First-principles data

the surface reaction Mo(HBr)NBr₂(ads) → MoNBr₂(ads) + HBr(ads) on Mo/N-terminated β-Mo₂N(001) was studied in rev-vdW-DF2 (remark: the saddle has no imaginary mode on a rigid slab), where its Mo-Br separation at the saddle point for the dissociating bond equals 3.66 Å, its Bader charge on the adsorbate in the transition state (net) equals -0.96 e and its zero-point energy contribution to the forward activation barrier equals 0.00 eV. Within rev-vdW-DF2, MoO₂Br₂* → MoO₂Br* + Br* on Mo(321) already carrying 10.8 × 10¹⁴ H adatoms/cm² (supercell area of 1.11 nm²) (remark: the layer rearranges into a higher form than its reference, and a lower one may exist) is found to have a Mo-Br separation at the saddle point for the dissociating bond of 4.19 Å, a ν_imag of the transition state (magnitude, slab frozen) of 27 cm^-1, a Bader charge on the adsorbate in the transition state (net) of -2.18 e and a zero-point energy contribution to the forward activation barrier of 0.00 eV.